| Formula | Symmetry | System | Functional | Result | measured |
|---|---|---|---|---|---|
| Pd$_{13}$B$_{2}$(001) | P$\bar{1}$, No. 2 | - | DFT (r2SCAN) | surface energy γ 1.7 J m-2 | - |
| corundum-type Mg$_{4}$Ta$_{2}$O$_{9}$ | P$\bar{3}$c1, No. 165 | face: (0 0 1), atoms: as cut | a search for surface states (r²SCAN) | calculated portion of the bandgap spanned by surface states 3.30 eV; calculated in-gap extent of occupied surface states above the bulk VBM 0.06 eV; calculated intrusion of empty surface bands into the bulk gap 3.23 eV | - |
| Sr3MgSi2O8 | C2/c | - | r²SCAN+rVV10 | formation enthalpy -3.3 eV per atom | Sr3MgSi2O8 (P21/c): formation enthalpy -1058.9 kcal/mol (298 K) |
| Zr6RuO | P-1 | (1-11) surface | DFT (r2SCAN) | surface energy γ 1.8 J m-2 | - |